Q: What does HSE06 on r²SCAN geometries give for an O atom (bonded to 2 In, 1 Ga and 1 Zn at 1.90 to 2.25 Å) in amorphous InGaZnO4 (cooled at 270 K/ps) (defect-free, quenched sample 8) (remark: such values missed their lab check; a learned potential made the glass)?
A: The ¹⁷O quadrupolar coupling constant C_Q is 3.82 MHz.